DFT results

Within B2GP-PLYP-D3(BJ)//ωB97X-D3(BJ), the gas-phase dissociative ionization e⁻ + tBuNHNH2 → (CH3)2CNHNH2⁺ + CH3 + 2 e⁻ (parent molecule: tert-butylhydrazine) (remark: this method's mean absolute error is over its lab check's limit) is found to have a thermochemical threshold energy at 0 K of 8.40 eV.

Within B2GP-PLYP-D3(BJ)//ωB97X-D3(BJ), the gas-phase electron-impact dissociative ionization AsHF$_{2}$ + e⁻ → H⁺ + AsF$_{2}$ + 2e⁻ (remark: not checked against measurements) is found to have a thermochemical threshold energy at 0 K of 16.34 eV.

the gas-phase dissociative ionization e⁻ + WOF4(NHMe2) → WF4(NHMe2)⁺ + O + 2 e⁻ was studied in B2GP-PLYP-D3(BJ)//ωB97X-D3(BJ) (remark: not checked against measurements), where its thermochemical threshold energy at 0 K equals 14.60 eV.

Within PBE0-D3(BJ)//ωB97X-D3(BJ), the gas-phase dissociative ionization e⁻ + TiCl3(NH3) → TiCl2(NH3)⁺ + Cl + 2 e⁻ (remark: not checked against measurements) is found to have a thermochemical threshold energy at 0 K of 11.24 eV.

electron-impact dissociative attachment of RuOCl₃ gas forming RuCl₃ and O⁻ was studied in B2GP-PLYP-D3(BJ)//ωB97X-D3(BJ) (remark: not checked against measurements), where its thermochemical threshold energy at 0 K equals 3.21 eV.

Within B2GP-PLYP-D3(BJ)//ωB97X-D3(BJ), the gas-phase dissociative ionization e⁻ + GaCl3(PMe3) → GaCl2(PMe3)⁺ + Cl + 2 e⁻ (remark: not checked against measurements) is found to have a thermochemical threshold energy at 0 K of 10.43 eV.

the loss of Cl⁻ from NbCl$_{3}$ on gas-phase electron attachment to leave neutral NbCl$_{2}$ was studied in B2GP-PLYP-D3(BJ)//ωB97X-D3(BJ) (remark: not checked against measurements), where its thermochemical threshold energy at 0 K equals 0.80 eV.

Within r2SCAN-D4//ωB97X-D3(BJ), the gas-phase dissociative electron attachment e⁻ + AlH2(SiMe3) → AlH2 + SiMe3⁻ (remark: not checked against measurements) is found to have a thermochemical threshold energy at 0 K of 1.99 eV.

Within PBE0-D3(BJ)//ωB97X-D3(BJ), the gas-phase dissociative electron attachment e⁻ + ZnEt(NEtMe) → ZnEt⁻ + NEtMe (remark: not checked against measurements) is found to have a thermochemical threshold energy at 0 K of 2.09 eV.

the gas-phase dissociative ionization e⁻ + Zr(MeCp)Me(OMe) → Zr(MeCp)Me + OCH3⁺ (rearranged) + 2 e⁻ was studied in ωB97M-V//ωB97X-D3(BJ) (remark: not checked against measurements), where its thermochemical threshold energy at 0 K equals 12.31 eV.

Within r2SCAN-D4//ωB97X-D3(BJ), e + BCl$_{2}$(OH) → OH + BCl$_{2}$+ + 2e (dissociative ionization, gas phase) (remark: not checked against measurements) is found to have a thermochemical threshold energy at 0 K of 13.51 eV.

Within PBE0-D3(BJ)//ωB97X-D3(BJ), the gas-phase dissociative ionization e⁻ + AsH(iPr) → AsH + iPr⁺ + 2 e⁻ (remark: not checked against measurements) is found to have a thermochemical threshold energy at 0 K of 9.62 eV.

Within r2SCAN-D4//ωB97X-D3(BJ), the gas-phase dissociative electron attachment e⁻ + CH3CHF → CH3CH + F⁻ (parent molecule: 1-fluoroethyl radical) (remark: not checked against measurements; a ground state's spin is unsure) is found to have a thermochemical threshold energy at 0 K of 1.84 eV.

Within PBE0-D3(BJ)//ωB97X-D3(BJ), the gas-phase dissociative ionization e⁻ + SiH3(nBu) → SiH3⁺ + nBu + 2 e⁻ (remark: not checked against measurements) is found to have a thermochemical threshold energy at 0 K of 11.68 eV.

Within B2GP-PLYP-D3(BJ)//ωB97X-D3(BJ), the gas-phase dissociative ionization e⁻ + In(dmae) → In⁺ + dmae + 2 e⁻ (dmae: 2-dimethylaminoethoxo) (remark: not checked against measurements) is found to have a thermochemical threshold energy at 0 K of 9.75 eV.

the gas-phase dissociative electron attachment e⁻ + HCN → CN + H⁻ (parent molecule: hydrogen cyanide) was studied in r2SCAN-D4//ωB97X-D3(BJ) (remark: not checked against measurements), where its thermochemical threshold energy at 0 K equals 4.63 eV.